compound, space group, system, theory, remark, result
single Cl adatom on one-layer MoTe2, -, -, r²SCAN+rVV10, not checked against measurements, "adatom adsorption energy, E_ads = E(slab+atom) − E(slab) − E(atom) -1.389 eV"
cubic In2O3, -, "(Va_O + Va_In) complex, In sublattice position coordinated by 6 O atoms, mean separation 2.19 Å, total spin magnetization 2 μB (charge state +3), 1 μB (charge state +2)", DFT (r2SCAN), the same atoms are lower as another defect; one charge would lose its carrier to a band; such values missed their lab check, "effective phonon energy ħΩ in charge state +3, along the +3/+2 configuration coordinate 23 meV; relaxation energy in charge state +2, from the equilibrium geometry of charge state +3 0.73 eV; SHR in charge state +2, from the geometry of charge state +3 19; effective phonon energy ħΩ in charge state +2, along the +3/+2 configuration coordinate 31 meV; spectral width of the emission at T = 0 K (e⁻ capture, initial q = +3) 0.43 eV"
Si dangling bond back-bonded to three Si atoms near the HfSiO4/Si(001) interface, -, "0.5 Å into the Si from interface 2, the lower (001) face of Si against HfSiO4, total charge 0, reaction: Si• + HF → Si-F + H", RPBE, "one path at one site in one model; the released atom ends up bonded, not free; not checked against measurements", forward energy barrier 1.14 eV; ETS − EFS 1.47 eV; ΔE = E_final − E_initial -0.33 eV
the reaction Ti(CH2)Cl3* → TiCl3* + CH2* on Si/Ti-terminated Ti5Si3(0001), -, -, rev-vdW-DF2, this method missed its lab check; the program warned about an electronic state, forward activation barrier from the adsorbed reactant 0.14 eV
O-site N with added H close to the a-Al2O3/a-InGaZnO4 interface, -, distance from interface 1 into the amorphous InGaZnO4: 6.5 Å, hybrid DFT (HSE06), one site in one model; the passivant doesn't stay bonded at the defect, integrated spin density in charge state +2 0.00 μB
"AlN in the flat-layer P6_3/mmc-type hexagonal structure (planarity imposed), with Mg on 16.7% and Zr on 16.7% of cation sites", -, "epitaxially strained to the (0001) plane of the wurtzite phase at 0% biaxial strain, single Al32Mg8Zr8N48 SQS", r²SCAN+rVV10, -, average effective coordination number of Al 3.5; average first-shell bond length of Al 1.851 Å; average effective coordination number of Mg 3.9; average first-shell bond length of Mg 2.001 Å; average effective coordination number of Zr 4.2; average first-shell bond length of Zr 2.044 Å
Si2N2O with an amorphous structure, -, "reaction Si-O + CH3OH → Si-OCH3 + H-O of one molecule with one Si-O bond, at one 1.63 Å bond picked for a low transition state and for a low product, with the attacked Si bonded to 3 O and 1 N, and the leaving O to 2 Si at an angle of 120° to the bond, before the molecule comes", r²SCAN+rVV10, a learned potential made the glass, atoms-in-molecules (AIM) charge on the Si undergoing attack 3.19 e; partial charge (Bader) on the leaving O -1.62 e
Os, "P6_3/mmc, No. 194", Sc_Os center, RPBE on r²SCAN geometries, not checked against measurements, solution energy of Sc relative to bulk Sc 0.03 eV
Pt, "Fm-3m, No. 225", "{100}-microfaceted close-packed step (A step) on the (111) surface, no reconstruction, monolayer-high", LDA on rescaled PBEsol geometries, the same calculation in r2SCAN+rVV10 missed its lab check, "step line energy normalized to that of the B step (close-packed, triangular microfacet) 1.28; isolated-step energy per unit length (extrapolated from terrace widths of 6.4 to 13.6 Å) 139.5 meV/Å"
Rh_2 cluster on the clean InP(110) surface, -, "lowest energy found, reactions with the surface allowed", HSE06+D3(BJ)//r²SCAN+rVV10, "the same calculation in r2SCAN+rVV10 missed its lab check; an atom lies within the surface; it reacts with the surface, and a lower structure may well be missing", Eb/n relative to isolated adatoms (positive = attractive) 0.76 eV
hafnon (HfSiO4), -, "(N_O + N_O) complex, charge +1, spin 1/2, about C1 symmetry, nucleus: O with 1 Si at 1.61 Å and 2 Hf at 2.13 to 2.30 Å, 2.83 Å from the atom with the most spin", hybrid DFT (HSE06), "a lower, rearranged state exists", isotropic ¹⁷O hyperfine constant A_iso -3.24 MHz; A_dip(¹⁷O) (A∥ = A_iso + 2A_dip) -2.70 MHz; integrated spin magnetization in the atom's Voronoi volume 0.014 electrons; p-projected spin magnetization within the atom's PAW sphere 0.012 electrons
InAlP2 (P-4m2) with a substitutional Mg concentration of 6.8×10²⁰/cm³ (6.25% of Al lattice sites), -, "ordered-alloy model, periodic arrangement of neutral dopant atoms, cell size and shape as in the undoped r2SCAN bulk", DFT (r2SCAN), not checked against measurements, "SOC-induced change in E_VBM − EF (undoped host, rigid-band approximation, same hole concentration) 0.025 eV"